First-principles data

[r²SCAN+rVV10] B7Se3 in C2/m: formation enthalpy = -0.05 eV per atom
[r²SCAN] TiGe3 in C2/c: ρ = 5.91 g/cm^3, decomposition energy ΔE_d (compound minus competing phases) = 91 meV/atom, cohesive energy per atom = 4.32 eV per atom, density of states at the Fermi level = 0.27 per eV per atom
[r²SCAN+U] NiTeO3 in P63: total magnetic moment per atom = 0.00 Bohr magnetons per atom
[r²SCAN+rVV10] MgSc2Te4 in C2/m: formation enthalpy = -1.33 eV per atom
[r²SCAN] CoB in Cmcm: ρ = 7.58 g/cm^3, decomposition energy ΔE_d (compound minus competing phases) = 20 meV/atom, cohesive energy per atom = 5.73 eV per atom, density of states at the Fermi level = 0.30 per eV per atom [experiment: CoB (Pnma): density 7.25 g/cm³ (single crystal, 291 K, specific gravity)]
[r²SCAN] RaMn2N2 in I-4m2: bulk elastic modulus = 97 GPa
[r²SCAN] Sr2RhSe3F in Pc: formation enthalpy = -2.04 eV per atom
[r²SCAN] YTi3N5 in Pbam: cell volume per atom = 11.1 A^3/atom